First-principles data

- O-loss channel forming IrO⁻ in DEA to gaseous IrO2: PBE0-D3(BJ)//ωB97X-D3(BJ) (remark: not checked against measurements) thermochemical threshold at 0 K 3.31 eV
- an extra Sn atom in amorphous Cu50Ta50, relaxed from the largest voids, mean over sites: PBEsol on r²SCAN geometries (remark: not checked against measurements; a learned potential made the glass; other atoms move most in some hops) insertion energy at the transition state of the easiest hop, with respect to bulk Sn 1.73 eV
- Σ3 (110)/(114)[1-10] asymmetric tilt grain boundary in fcc Au: r²SCAN (remark: this method missed its lab check) GB energy 0.192 J m⁻², excess volume per unit interface area 0.19 Å
- originally adsorbate-free Ge(100) with buckled dimer rows in p(2×2) order, with 0.8 HCl nm⁻² added by adsorption, reaction HCl(g) → HCl(surface, split or whole), 1.28 nm² surface cell: rev-vdW-DF2//r²SCAN+rVV10 (remark: r2SCAN+rVV10 missed its lab check on metals) integral reaction energy at this coverage, averaged from zero coverage -1.58 eV
- gas-phase formation of SiCl(CH3)3 and SiH2ClCH3 from Si(CH3)4 and SiH2Cl2 via ligand exchange: ωB97X-D3(BJ) d(Si–Cl) of the new bond in the first product 2.08 Å, Mayer bond order of the new Si-Cl bond in the first product 1.09, q_Si (Hirshfeld, product 1) 0.39 e, r(Si–C) for the bond formed in the second product 1.86 Å, MBO(Si–C) for the new bond in the second product 1.13, partial atomic charge of silicon in the second product (Hirshfeld method) 0.35 e
- NH2 adsorbed on α-cristobalite SiO2(101) with 4.9 × 10¹⁴ single silanols per cm², molecular adsorbate, areal density 0.61 nm⁻²: rev-vdW-DF2//r²SCAN+rVV10 (remark: the same calculation in r2SCAN+rVV10 missed its lab check) E_slab+ads − E_slab − E_ads,free -0.56 eV
- reaction Mo((CH3)3CN)(N(CH3)2)2* → Mo((CH3)3CN)(N(CH3)2)* + N(CH3)2* on Mo(110): harmonic transition-state theory on r²SCAN+rVV10//rev-vdW-DF2 (remark: the same calculation in rev-vdW-DF2 missed its lab check on barriers) decadic logarithm of the forward rate coefficient in s⁻¹ at 200 °C 6.7, decadic logarithm of the forward rate coefficient in s⁻¹ at 300 °C 7.8, decadic logarithm of the forward rate coefficient in s⁻¹ at 400 °C 8.6, log10 of the reverse rate constant in s⁻¹ at 300 °C, per site at unit coverages 3.2
- clean Si0.5Ge0.5(001)-2×1, strained to the lattice of Si (−2.0%), reaction BH3(g) → BH2* + H* (dissociative adsorption; BH2 goes to the Si atom and H to the Ge atom) at the two atoms of one dimer (bare Si and bare Ge), 2.36 nm² cell: rev-vdW-DF2//r²SCAN+rVV10 (remark: not checked against measurements; one random arrangement of the alloy) E_ads before reaction (negative = bound) -1.55 eV, reaction energy relative to the separated reactants -1.51 eV
- amorphous indium gallium zinc oxide with an atomic ratio of In:Ga:Zn = 1:4:1, O atom (bonded to 2 Ga and 1 Zn at 1.83 to 2.07 Å), pristine structure from quench run 1: LAK on r²SCAN geometries (remark: such values missed their lab check; a learned potential made the glass) ¹⁷O QCC (C_Q) 4.48 MHz
- gaseous Ta(GeH3)Cl4, name: tetrachloro(germyl)tantalum: ωB97X-D3(BJ) E_ZPE 0.791 eV
- hexagonal Pd2Si (No. 189), Si excess of 0.2 at.%: PBEsol + transition-state theory with r²SCAN vibrations (remark: the same calculation in r2SCAN missed its lab check on diffusion in compounds; the crystal distorts easily, so it may depend on the cell; a lower path may exist) activation energy for net-transport (non-tracer) diffusion of Pd along the c axis at 300 °C 1.63 eV
- MnP-type RhSi(011) slab in which one Rh atom 0.5 Å below the Si-terminated surface is replaced by Ge, axis convention b < a < c, Ge relaxes away from the substitutional site: RPBE on rescaled rev-vdW-DF2 geometries (remark: the same calculation in rev-vdW-DF2 missed its lab check on pure metals; metastable, as the impurity lies lower away from the site; reference state: a whole plane shifted sideways, so it may depend on the slab's size; reference state: metastable, as a structure with a displaced host atom lies lower) segregation energy E_seg with respect to the same type of site at a depth of 3.3 Å (negative if this site is favoured) -1.05 eV